formula & symmetry & case & functional & remark & result \\
\hline
tetragonal IrV & - & Cd replacing Ir, substituted fraction x = 1/16 & HISS & - & DOS within ~0.4 eV of E$_F$ 0.432 states/eV per atom \\
monoclinic Cd$_4$Pd$_2$Y$_3$ & C2/m, monoclinic & - & DFT-r2SCAN & - & DOS within ~0.4 eV of E$_F$ 0.451 states/eV per atom \\
cubic perovskite MoBaO$_3$ & Pm$\bar{3}$m, cubic & K replacing Ba, x_K = 12.5% & DFT-r2SCAN & doubtful & DOS within ~0.4 eV of E$_F$ 0.364 states/eV per atom \\
HfZrAu2 & P4mm & - & DFT-PBEsol & - & DOS within ~0.4 eV of E$_F$ 0.510 states/eV per atom \\
tetragonal NiZrSi & P4/nmm, tetragonal & - & BLYP & - & DOS within ~0.4 eV of E$_F$ 0.682 states/eV per atom \\
trigonal MoHfN & P3m1, trigonal & neutral Mo vacancy, 27-site supercell & DFT (LDA) & - & DOS within ~0.4 eV of E$_F$ 0.379 states/eV per atom \\
monoclinic SnHgCu$_2$STe$_3$ & Cm, monoclinic & - & SG4 & - & DOS within ~0.4 eV of E$_F$ 0.163 states/eV per atom \\
orthorhombic Zn$_2$Ni$_3$La & Cmcm, orthorhombic & - & WC & - & DOS within ~0.4 eV of E$_F$ 0.768 states/eV per atom \\
tetragonal Bi$_2$Mn$_2$Ra & I4/mmm, tetragonal & neutral antisite Bi on the Mn sublattice, 25-site supercell & DFT-PBEsol & - & DOS within ~0.4 eV of E$_F$ 0.412 states/eV per atom; degree of spin polarisation around E$_F$ -19.52 %; M$_{tot}$ per cell 4.007 Bohr magnetons; maximum local spin moment 3.861 Bohr magnetons \\
W3Mo3RuIr & R3, rhombohedral & - & DFT-HSE06 & - & DOS within ~0.4 eV of E$_F$ 0.779 states/eV per atom \\
rhombohedral Sn$_2$Pd$_3$Ca$_2$ & R3m, rhombohedral & Na replacing Ca (11-fold site), x_Na = 12.5% & DFT (LDA) & - & DOS within ~0.4 eV of E$_F$ 0.513 states/eV per atom \\
hexagonal K$_3$N & P6$_3$/mcm, hexagonal & - & DFT-r2SCAN & - & DOS within ~0.4 eV of E$_F$ 0.823 states/eV per atom \\